DFT results

With r²SCAN on HSE06 geometries, we obtain for Pd on Ga's site in zinc-blende GaAs (F-43m) (charge 0, spin 3/2, about Td symmetry, nucleus: As with 4 Ga at 2.45 to 2.46 Å, 6.18 Å from the atom with the most spin, mean of 12 alike) (remark: the ground state is unsure; the isotropic part lacks core polarization; in a test radical the isotropic part was over 25% off the all-electron value) an isotropic ⁷⁵As hyperfine coupling a of 14.4 MHz and an axial ⁷⁵As hyperfine coupling b (A∥ = a + 2b) of 4.17 MHz.
With r²SCAN on HSE06 geometries, we obtain for As(Si)-Mg(Si) in 4H-SiC (P63mc) (4H polytype, charge 0, spin 1/2, on the quasi-cubic site of Si and the quasi-cubic site of Si, about C1 symmetry, nucleus: As with 4 C at 1.86 to 1.93 Å, part of the defect, 5.01 Å from the atom with the most spin) (remark: the isotropic part lacks core polarization; in a test radical the isotropic part was over 25% off the all-electron value) an isotropic ⁷⁵As hyperfine coupling a of 0.98 MHz and an axial ⁷⁵As hyperfine coupling b (A∥ = a + 2b) of 1.34 MHz.
Calculations on As(N)-Fe(Ga) in GaN (charge 0, spin 5/2, about C3v symmetry, nucleus: As with 3 Ga at 2.27 Å and 1 Fe at 2.30 Å, part of the defect, 2.3 Å from the atom with the most spin) with HSE06 (remark: the isotropic part lacks core polarization; in a test radical the isotropic part was over 25% off the all-electron value) yield an isotropic ⁷⁵As hyperfine coupling a of 72.0 MHz and an axial ⁷⁵As hyperfine coupling b (A∥ = a + 2b) of 10.6 MHz.